{"compound": "Al₃NiMg₂", "space_group": "P6₃/mmc", "method": "PET-OMat-S (machine-learned potential)", "formation energy per atom [eV atom⁻¹]": -0.23}